crystal	system	functional	remark	O 1s BE shift (initial state only) vs. mean O BE of the defect-free film [eV]	change in the atom's initial-state O 1s binding energy on introducing the defect [eV]
amorphous phase of InGaZnO4 (270 K/ps quench)	O atom (neighbours Ga at 1.83 Å (which has 4 O), Ga at 1.85 Å (4 O), In at 2.30 Å (3 O); 2.96 Å from the defect) at an O vacancy holding one H (charge -1; as H on metal; the missing O was bonded to 2 In and 1 Zn; nearest metals In at 1.9 Å, In at 2.0 Å, In at 2.6 Å, Ga at 3.2 Å and Ga at 3.3 Å)	r²SCAN	not checked against measurements; a learned potential made the glass; metals trap two of the electrons, and in HSE06 such forms are almost never as stable as charge +1; includes a lasting rearrangement of the glass; without the cell's charged background, about 0.2 eV higher per unit of positive charge; with the core hole its sign may differ	0.19	0.47